First-principles data

1. SnInI3 in R-3, no. 148, neutral vacancy on the Sn sublattice, 30-atom cell, from the pure elements: HSE (remark: doubtful: it includes the strain energy of another functional's geometry) energy of formation 0.58 eV
2. Al5Ir in I4/mcm, no. 140, neutral vacancy on the Ir sublattice, 48-atom cell, Al-rich: rev-vdW-DF2 (remark: doubtful: it includes the strain energy of another functional's geometry) energy of formation 1.02 eV